Simulation summary

We ran rev-vdW-DF2 on SiH3 adsorbed on a (211) rhodium surface already carrying 1.7 acetylacetonate groups per square nanometer (1.78 nm² cell, acac: acetylacetonate) (remark: an adsorbed state may be short-lived) and found that its closest Si(ads)–Rh(surf) contact is 2.35 angstrom, its closest H(ads)–Rh(surf) contact is 1.65 angstrom and its length of the longest Si-H bond within the adsorbed species is 1.89 angstrom.